Simulation summary

Calculations on a Zn atom (bonded to 4 O; 3.23 Å from the defect) at interstitial H (charge +1; as a hydroxyl; nearest metals Zn at 2.5 Å, Zn at 2.5 Å, Zn at 2.6 Å, Zn at 2.8 Å and Zn at 2.9 Å) in amorphous GaZnO_x (Ga/Zn = 1/5) with r2SCAN meta-GGA (remark: such values missed their lab check; a learned potential made the glass; includes a lasting rearrangement of the glass) yield a ⁶⁷Zn C_Q of -14.6 MHz and an EFG asymmetry parameter η of 0.42.
Calculations on Zr diffusion along the coincidence interface of Cu(111) with Ru(0001) (matched at 13:12 surface cells, rotated by 16.1°, Ru strained by -2.7% and -2.7%) with r2SCAN meta-GGA (remark: this method missed its lab check; an idealized interface) yield a relative energy of substitutional Zr, referenced to the most stable Zr state there of 0.00 eV and an energy of the Zr_Cu–V_Cu pair relative to the most stable Zr state there of 0.53 eV.
With r2SCAN meta-GGA, we obtain for an interstitial Pt in OSG (SiCOH) (a quarter of bridging linkages CH2) (in the +2 charge state, mean over the most stable site of each cell) (remark: the glass is a bond-switching model) a net Bader charge of Pt of -0.46 e and a total magnetisation of 0.0 Bohr magnetons.
With HSE06-D3(BJ)//r²SCAN+rVV10, we obtain for the etch step (*N)2(*NH)SiH + HF(g) → (*N)2SiHF···*NH2 (HF adding across the Si-N back bond (to *NH)) on β-phase Si3N4(0001) with 6.0 Si-H and 6.0 NH per square nanometre (periodic slab with a lateral area of 1.50 nm²) a calculated electronic gap of the starting thin slab model, counting surface states of 4.91 eV, a pre-reaction highest occupied energy level of the slab with respect to vacuum of -5.74 eV, a slab conduction band minimum (CBM) including surface states, relative to vacuum, before reaction of -0.83 eV, a calculated thin-slab energy gap at the reaction saddle point, taking surface states into account of 4.97 eV and a calculated HOMO–LUMO gap of the thin slab with the reaction products adsorbed, including surface states of 4.97 eV.
With HSE06 hybrid DFT, we obtain for monoclinic (P21/c) Hf0.5Zr0.5O2 with Mg on 3.12% of the cation sites and Ta on 6.25% of the cation sites (stress-free, one quasi-random Zr15Hf14Ta2MgO64 cell) (remark: not checked against measurements) a tr(ε∞)/3 of 4.40.
With harmonic transition-state theory on r²SCAN+rVV10//rev-vdW-DF2, we obtain for the reaction WBr5* + Si* → WBr4* + SiBr* on Si-terminated tetragonal WSi2(112) precovered with 14.5 Si per nm² (1.24 nm² cell) (remark: the same calculation in rev-vdW-DF2 missed its lab check on clean surfaces' barriers; it may split as it lands; the surface itself rearranges; the search may have missed a lower arrangement of the layer; only an estimate, as no saddle converged; may be too fast, as any rise to the separated fragments isn't counted) a log10(kf/s⁻¹) at 200 °C, per site at unit coverages of -3.7, a log10(kf/s⁻¹) at 300 °C, per site at unit coverages of -0.9 and a log10(kf/s⁻¹) at 400 °C, per site at unit coverages of 1.1.
With a mean-field microkinetic model on rev-vdW-DF2 (worse than guessing on published processes), we obtain for thermal ALD of Ru on Ru(0001) using Ru(DMPD)2 and HCHO (doses: 10 Pa for 2 s then 100 Pa for 10 s, with 5 s purges, dmpd: 2,4-dimethylpentadienyl) (remark: this model missed its lab check; the model has no sink for the precursor's carbon, so any that stays limits growth; self-limited growth, with solid C favoured) a net Ru atom uptake per ALD cycle at 400 °C of 0.25 atoms/nm².
With r²SCAN with half a core hole, we obtain for the mean spectrum of 8 random O atoms in amorphous InZnO_x (In/Zn = 5/1) (quenched, defect-free, sample ID 7, 1 eV broadening applied, energy calibrant: measured ZnO peak) (remark: such values missed their lab check; a learned potential made the glass) an onset energy of the oxygen K-edge NEXAFS spectrum at the 0.25 Mb level of 531.40 eV, a center of mass of the O K-edge XAS spectrum between 528 and 548 eV of 538.51 eV, an O K-edge XANES peak energy (peak 1 of 2) of 533.5 eV and an O K-edge photoabsorption peak location (no. 2 of 2) of 537.1 eV.
Calculations on gaseous IrCp(NCMe) (name: (acetonitrile)(cyclopentadienyl)iridium) with ωB97M-V without VV10//ωB97X-D3(BJ) yield an electric dipole moment of 2.78 D.
Calculations on an ordered monolayer of the alcohol C18H38O (R-OH → RO* + ½ H2, R = octadecyl) on bare Rh(111) (5.36 molecules per nm², 1 per cell) with rev-vdW-DF2 yield a number of gauche defects in the chains of 0 per cell, a mean molecule–substrate bond count of 2 per molecule and an average distance from the adsorbate's O to the surface Rh atoms it is bonded to of 2.12 Å.
With r²SCAN on HSE06 geometries, we obtain for the S–S complex (S_O–S_O) in m-HfO2 (charge -1, spin 1/2, on the O site with 3 Hf at a mean 2.08 Å and the O site with 3 Hf at a mean 2.08 Å, about C1 symmetry, nucleus: O with 3 Hf at 2.00 to 2.13 Å, 3.28 Å from the atom with the most spin) (remark: in a test radical the isotropic part was over 25% off the all-electron value) a ¹⁷O Fermi contact term of -14.9 MHz and a ¹⁷O anisotropic HFCC A_aniso (A∥ = A_iso + 2A_aniso) of -4.69 MHz.
Calculations on SiH3CH3 adsorbed on Si-terminated tetragonal MoSi2(112) precovered with 9.7 CO per nm² (1.24 nm² cell) with RPBE//rev-vdW-DF2 (remark: the same calculation in rev-vdW-DF2 missed its lab check on clean surfaces; the surface itself rearranges; the layer rearranges into a lower form than its reference; an adsorbed state may be short-lived; the layer has a lower arrangement that the search missed; may include a further rebuilding of the surface) yield an adsorption energy (negative values indicate binding) of 0.11 eV and a change in E_ads with respect to the pristine surface (positive = less strongly bound) of -0.03 eV.
With RPBE//rev-vdW-DF2, we obtain for an adlayer of RuCp on Al/Ru-terminated RuAl(110) (1.77 nm² cell) (remark: not checked against measurements) an E_f per adsorbate at 3.9 nm⁻² (average, referenced to Ru(s), CH4(g) and H2(g)) of 6.90 eV.
Calculations on the reaction Si2H6* → SiH3SiH2* + H* on Si-terminated PtSi(011) (axes b < a < c) precovered with 3.8 CH3 per nm² (simulation cell of 1.58 nm² in the surface plane) with r²SCAN+rVV10//rev-vdW-DF2 (remark: not checked against measurements) yield a reaction energy relative to isolated adsorbed species, without coadsorbate interactions of -1.58 eV.
With ωB97M-V/C-PCM//B3LYP-D4 with no outer waters, we obtain for the aqueous equilibrium [MoO3(HPO4)]²⁻ + H3PO4 + H2O ⇌ [MoO2(HPO4)(H2PO4)(OH)(H2O)]²⁻ (ligand, in any protonation state: phosphate) (remark: not checked against measurements, and ωB97M-V/SMD's mean absolute error on binding constants is 9.3 log units) a log K value for the reaction at 25 °C of 7.2.
With HSE06 hybrid DFT, we obtain for an oxygen vacancy close to the interface between amorphous SiO2 and (-201) β-Ga2O3 (site 3.8 Å inside β-Ga2O3, measured from interface 2, coordinated by 3 Ga) (remark: one site in one model; shallow levels aren't counted) a preferred charge state for Fermi level at VBM (β-Ga2O3) of 2 e and a most stable charge state q with Fermi level at the conduction-band minimum of β-Ga2O3 of 0.00 e.
With one-shot HSE06 on r²SCAN+rVV10 orbitals and geometries, we obtain for a substrate-free Hf0.5Zr0.5O2 film 6 cation layers thick, cut parallel to the (010) plane of the non-polar Pbcn crystal (Miller indices referred to a 4.9 × 5.7 × 5.2 Å cell, alternating Hf and Zr planes, clean surface) (remark: not checked against measurements; it may have no barrier to the lower form; only metastable) a surface energy (mean of both faces) of 1.33 J m⁻² and a relative energy ΔE referenced to monoclinic P21/c bulk of 438.3 meV per cation.
Calculations on substitutional Fe on the La site (Fe_La) in hexagonal La2O3 (P-3m1) (overall spin moment 4 μB when the defect charge is -1, 3 μB when it is -2) with r2SCAN meta-GGA (remark: it has rearranged away from the named sites; the host also self-traps holes; such energies were too low in their lab check) yield a vertical emission energy for radiative hole capture at charge state -2 of 1.95 eV.
Calculations on the reaction SiH3Cl* → SiH3* + Cl* on Ru/Si-terminated CsCl-type RuSi(110) precovered with 14.4 Si per nm² (0.97 nm² cell) with harmonic transition-state theory on r²SCAN+rVV10//rev-vdW-DF2 (remark: the same calculation in rev-vdW-DF2 missed its lab check on clean surfaces' barriers) yield a log10(kf/s⁻¹) at 200 °C of 2.1, a log10(kf/s⁻¹) at 300 °C of 3.8, a log10(kf/s⁻¹) at 400 °C of 5.0 and a log10 of the reaction probability per gas-surface collision at 300 °C of -8.7.
With ωB97M-V//ωB97X-D3(BJ), we obtain for gas-phase SiH2Cl2 oxidative addition to the (acac)Cu fragment giving (acac)CuH(SiHCl2) (acac: acetylacetonate) (remark: this method missed its lab check on transition metals' reaction enthalpies; a species has a lower, rearranged form; a species is a high-lying triplet, not what would really form) a reaction enthalpy ΔHr (298 K) of 190.5 kJ mol⁻¹, a Gibbs free energy change for the reaction at 100 °C and 1 bar of 243.9 kJ mol⁻¹, a Gibbs free energy change for the reaction at 200 °C and 1 bar of 259.5 kJ mol⁻¹, a Gibbs free energy change for the reaction at 300 °C and 1 bar of 275.0 kJ mol⁻¹ and a Gibbs free energy change for the reaction at 400 °C and 1 bar of 290.4 kJ mol⁻¹.
Calculations on the Ca–In complex (Ca_Ga–In_Ga) in GaN (charge +1, spin 1, about Cs symmetry, nucleus: Ga with 4 N at 1.93 to 1.95 Å, 4.67 Å from the atom with the most spin, mean of 2 alike) with DD-PBE0 on HSE06 geometries yield an atomic spin population (Voronoi partitioning) of 0.004 electrons.
With LAK on r²SCAN geometries, we obtain for a Ga atom (bonded to 4 O; 3.69 Å from the defect) at an O vacancy holding one H (charge +1; as H on metal; the missing O was bonded to 2 Ga and 1 Zn; nearest metals Ga at 1.8 Å, Zn at 2.0 Å, Ga at 2.8 Å, Ga at 3.5 Å and Ga at 3.6 Å) in amorphous GaZnO_x (Ga/Zn = 1/1) (remark: such values missed their lab check; a learned potential made the glass; the sign means little, as η is near 1) a ⁷¹Ga quadrupolar coupling constant C_Q of -9.9 MHz.
With r2SCAN meta-GGA, we obtain for Bi at a substitutional site (Bi_W) in W (Im-3m) (remark: not checked against measurements) a dissolution energy of Bi, referenced to bulk Bi of 3.94 eV.
Calculations on the ligand transfer F* + CCl4 → Cl* + CFCl3, which hands Cl to a top Al atom (originally bonded to 2 O and 2 F) on amorphous Al2O3 with 7.2 F per nm² (1.11 nm² cell) with r²SCAN+rVV10 (remark: one patch of a glass that a learned potential made; the surface is metastable, as it has a lower form) yield a ΔZPE of adsorption before reaction of 0.02 eV and a difference in zero-point vibrational energy between the separated products and the separated reactants of 0.02 eV.
Calculations on the recoil ejection of Cl from the surface of H-covered Si(110) (one H on each first-layer Si) after incorporating 1.6 HCl units per nm² of surface (primary knock-on atom Cl in the topmost position, 1 Cl–Si bond to the slab, directed along the normal toward vacuum, 1.25 nm² cell, 0 K) with r²SCAN molecular dynamics (remark: this method missed its lab check on differences between elements' cohesive energies) yield a threshold recoil energy at which the Cl leaves as Cl2(SiH) of 4.15 eV.
Calculations on substitutional As on the O site (As_O) in wurtzite BeO (P6_3mc) (charge state -1) with PBEsol (partly with r²SCAN force constants) + T-matrix (remark: not checked against measurements; the defect's scattering is probably a little low; a charged defect's resonance can depend on the cell's size; the change in the bonds probably reaches beyond the atoms calculated) yield a ν_res, lowest resonant scattering frequency of phonons, sharp or broad, from phase shifts of 5.1 THz.
Calculations on Bi on B's site in TiB2 (P6/mmm) (rich limits set by the pure elements or spontaneous vacancies, ignoring other compounds) with r2SCAN meta-GGA (remark: not checked against measurements; may not be converged with the cell's size) yield a solution energy of Bi under Ti-rich conditions, relative to bulk Bi of 10.72 eV and a solution energy of Bi under B-rich conditions, relative to bulk Bi of 12.40 eV.
Calculations on the recoil ejection of Ge from the surface of rutile-phase GeO2(110), bare (1.07 nm² slab at 0 K, Ge launched along the outward normal from 1.48 Å below the top atom, 5 bonds to substrate O) with r²SCAN molecular dynamics (remark: not checked against measurements; from the kinematics of one elastic head-on hit from behind, so not a sputtering threshold) yield a minimum incident He ion energy to reach the recoil threshold of 77.9 eV, a minimum incident Ne ion energy to reach the recoil threshold of 22.7 eV, a minimum incident Ar ion energy to reach the recoil threshold of 16.8 eV, a minimum incident Kr ion energy to reach the recoil threshold of 15.5 eV, a minimum incident Xe ion energy to reach the recoil threshold of 16.8 eV and a minimum incident electron energy to transfer the threshold recoil energy of 374 keV.
With PBEsol on HSE06 geometries, we obtain for the C–Hf complex (C_O–Hf_Zr) in monoclinic ZrO2 (P2_1/c) (charge -1, spin 1/2, on the O site with 4 Zr at a mean 2.21 Å, about C1 symmetry, nucleus: Zr with 6 O at 2.05 to 2.31 Å and 1 C at 2.27 Å, 2.27 Å from the atom with the most spin) (remark: this charge is never the stable one; the isotropic part is numerically unsure by about 3 MHz; the isotropic part lacks core polarization) an isotropic ⁹¹Zr HFCC of -66.3 MHz.
With LDA on r²SCAN+rVV10 geometries, we obtain for a short-circuited CoSi2(111)/Zn0.67Mg0.33O(0001)/CoSi2(111) capacitor with a wurtzite film and Si-terminated electrodes (8 cation planes thick, ordered alloy with zigzag chains of the rarer cation, fluorite-type CoSi2 strained to fit the film, single domain) (remark: not checked against measurements; an electrode reconstructed; an interface reacted; a band edge is near the Fermi level in r2SCAN+rVV10, so carriers may spill into the film) an out-of-plane internal field E_int in the film (positive if parallel to the polarization) of 1.5 MV/cm.
With TASK, we obtain for Ga vacancy (V_Ga) near the heterojunction of pseudomorphic Al0.25Ga0.75N with GaN(0001) (GaN (0001) Ga-face against Al0.25Ga0.75N, interface 1, 3.6 Å into GaN, site bonded to 4 N) (remark: one site in one model; a metastable level in HSE06; the defect moves or rebonds away from this site; the same calculation in HSE06 missed its lab check) a thermodynamic charge transition level ε(+3/+2) referenced to the GaN valence band maximum of 0.66 eV.
Calculations on substitutional O on the P site (O_P) in InAl3P4 (P-43m) (ordered alloy, at the chemical-potential limit that minimizes the defect formation energy, μ_O = -5.02 eV and μ_P = -0.76 eV referenced to the elements) with r²SCAN with HSE06 band edges (remark: not checked against measurements) yield a defect formation energy at the valence band maximum (q = +1) of 1.54 eV, a defect formation energy at the valence band maximum (q = 0) of 3.11 eV, a defect formation energy at the valence band maximum (q = -1) of 4.50 eV and a formation energy ΔEf with the Fermi level at the center of the bandgap of 2.74 eV.